{"compound": "magnesium molybdenum oxide Mg2Mo3O8", "space_group": "P63mc, No. 186", "system": "Ge substitutional on O (Ge_O) (next to 2 Mg and 2 Mo), 1 out of 16", "method": "LDA", "remark": "doubtful: it includes the strain energy of another functional's geometry", "substitution energy [eV]": 6.4}
{"compound": "Fe2CuAl3 intermetallic", "system": "(110)-oriented film, ≈8 Å thick, Cu → Mn substitution at the outermost Cu sites", "method": "HSE06", "density of states within about 0.2 eV of the Fermi level [states/eV per atom]": 0.209, "spin polarisation near the Fermi level [%]": 3.26, "largest spin moment on one atom [μB]": 3.972}
{"compound": "Cu2SiSeTe2", "space_group": "Cmc21, No. 36", "method": "SCAN", "remark": "doubtful: it includes the strain energy of another functional's geometry", "formation energy [eV/atom]": -0.1}
{"compound": "ScBi3Sb2Te9", "space_group": "P3m1, No. 156", "system": "Sn substitutional on Bi (Sn_Bi) (site 3 of 3), 1 out of 9", "method": "vdW-DF3-opt2", "remark": "doubtful: it includes the strain energy of another functional's geometry", "substitution energy [eV]": 0.0}